DFT results

TiN(111) ending in a complete oxygen layer at the would-be nitrogen sites, with every third O atom bonded to H, dichlorobis(cyclopentadienyl)hafnium adsorbed, surface cell area 0.93 nm² / transition-state theory on optB88-vdW//r2SCAN+rVV10 (remark: not checked against measurements) / activation energy for molecular desorption from the Arrhenius equation at 250 °C 1.07 eV / log10 of the molecular desorption rate constant in s⁻¹ at 150 °C 5.2 / log10 of the molecular desorption rate constant in s⁻¹ at 250 °C 7.7 / log10 of the molecular desorption rate constant in s⁻¹ at 350 °C 9.3 / log10 of the molecular desorption rate constant in s⁻¹ at 450 °C 10.5
clean (111) facet of Cu, tetrakis(dimethylamido)hafnium adsorbed on a full inhibitor layer of thiophene (bound by thiophene → C4H3S* + ½ H2; 4.7 per nm²), less one molecule per cell,, surface cell area 1.48 nm² / transition-state theory on optB88-vdW//r2SCAN+rVV10 (remark: not checked against measurements; with estimated vibrations) / activation energy for molecular desorption from the Arrhenius equation at 250 °C 0.90 eV / log10 of the molecular desorption rate constant in s⁻¹ at 150 °C 8.3 / log10 of the molecular desorption rate constant in s⁻¹ at 250 °C 10.4 / log10 of the molecular desorption rate constant in s⁻¹ at 350 °C 11.8
clean (110) facet of Mo, bis(ethylcyclopentadienyl)ruthenium adsorbed on a full inhibitor layer of (dimethylamino)trimethylsilane (bound by SiMe3(NMe2) → SiC5H14N* + ½ H2; 2.0 per nm²), surface cell area 1.54 nm² / transition-state theory on rev-vdW-DF2//r2SCAN+rVV10 (remark: not checked against measurements; the adsorbed precursor has a lower state, perhaps behind a barrier; with estimated vibrations) / activation energy for molecular desorption from the Arrhenius equation at 250 °C 0.55 eV / log10 of the molecular desorption rate constant in s⁻¹ at 150 °C 11.6 / log10 of the molecular desorption rate constant in s⁻¹ at 250 °C 12.9
clean (0001) facet of Ru, RuO4 adsorbed on a full inhibitor layer of iodoethane (bound by EtI → C2H4* + I* + ½ H2; 2.5 per nm²), less one molecule per cell,, surface cell area 1.57 nm² / transition-state theory on r2SCAN+rVV10 (remark: not checked against measurements; with estimated vibrations) / activation energy for molecular desorption from the Arrhenius equation at 250 °C 4.64 eV / lg(A/s⁻¹) for desorption of the undissociated molecule, T = 250 °C 17.7 / log10 of the molecular desorption rate constant in s⁻¹ at 150 °C -37.5 / log10 of the molecular desorption rate constant in s⁻¹ at 250 °C -26.9 / log10 of the molecular desorption rate constant in s⁻¹ at 350 °C -19.8
bare W(110), tetrakis(dimethylamido)hafnium adsorbed on a full inhibitor layer of CF3COOH (bound by CF3COOH → C2OF3* + O* + ½ H2; 3.4 per nm²), 1.48 nm² cell / transition-state theory on r2SCAN+rVV10 (remark: not checked against measurements; the adsorbed precursor is ionized, so this holds only at about one per cell; with estimated vibrations) / activation energy for molecular desorption from the Arrhenius equation at 250 °C 1.20 eV / lg(A/s⁻¹) for desorption of the undissociated molecule, T = 250 °C 19.1 / log10 of the molecular desorption rate constant in s⁻¹ at 150 °C 4.8 / log10 of the molecular desorption rate constant in s⁻¹ at 250 °C 7.5 / log10 of the molecular desorption rate constant in s⁻¹ at 350 °C 9.4
amorphous SiO2 with 4.1 OH per nm², methoxo(methyl)bis(methylcyclopentadienyl)hafnium adsorbed on a full inhibitor layer of (dimethylamino)trimethylsilane (bound by SiMe3(NMe2) + H* → SiC3H9* + C2H7N; 2.8 per nm²), less one molecule per cell,, 1.45 nm² cell / transition-state theory on optB88-vdW//r2SCAN+rVV10 (remark: not checked against measurements; one patch of a glass that a learned potential made; the slab has a lower form; with estimated vibrations) / activation energy for molecular desorption from the Arrhenius equation at 250 °C 1.15 eV / log10 of the molecular desorption rate constant in s⁻¹ at 150 °C 5.0 / log10 of the molecular desorption rate constant in s⁻¹ at 250 °C 7.7 / log10 of the molecular desorption rate constant in s⁻¹ at 350 °C 9.4
amorphous Al2O3 with 7.2 OH per nm², MoO2Cl2 adsorbed on a full inhibitor layer of 1,2-ethanedithiol (bound by ethanedithiol + OH* → C2H5S2* + H2O; 2.7 per nm²), less one molecule per cell,, 1.11 nm² cell / transition-state theory on rev-vdW-DF2//r2SCAN+rVV10 (remark: not checked against measurements; one patch of a glass that a learned potential made; the slab has a lower form; with estimated vibrations) / activation energy for molecular desorption from the Arrhenius equation at 400 °C 1.31 eV / log10 of the molecular desorption rate constant in s⁻¹ at 250 °C 6.1 / log10 of the molecular desorption rate constant in s⁻¹ at 400 °C 9.0 / log10 of the molecular desorption rate constant in s⁻¹ at 550 °C 10.7
NH2/NH-terminated amorphous Si3N4 (4.3 NH2/nm², 4.3 NH/nm²), MoO2Cl2 adsorbed on a full inhibitor layer of 1,2,4-triazole (bound by triazole + NH2* → C2H2N3* + NH3; 3.4 per nm²), less one molecule per cell,, surface cell area 1.16 nm² / transition-state theory on r2SCAN+rVV10 (remark: not checked against measurements; one patch of a glass that a learned potential made; the slab has a lower form; with estimated vibrations) / activation energy for molecular desorption from the Arrhenius equation at 400 °C 1.46 eV / lg(A/s⁻¹) for desorption of the undissociated molecule, T = 400 °C 18.1 / log10 of the molecular desorption rate constant in s⁻¹ at 250 °C 4.0 / log10 of the molecular desorption rate constant in s⁻¹ at 400 °C 7.2 / log10 of the molecular desorption rate constant in s⁻¹ at 550 °C 9.2
non-crystalline HfO2 with 6.7 surface OH groups per square nanometer, bis(ethylcyclopentadienyl)ruthenium adsorbed on a full inhibitor layer of ethanol (bound by EtOH + OH* → C2H5O* + H2O; 5.9 per nm²), surface cell area 1.19 nm² / transition-state theory on ωB97M-V//r2SCAN+rVV10 (remark: not checked against measurements; one patch of a glass that a learned potential made; with estimated vibrations) / activation energy for molecular desorption from the Arrhenius equation at 250 °C 0.80 eV / log10 of the molecular desorption rate constant in s⁻¹ at 150 °C 8.6 / log10 of the molecular desorption rate constant in s⁻¹ at 250 °C 10.5 / log10 of the molecular desorption rate constant in s⁻¹ at 350 °C 11.7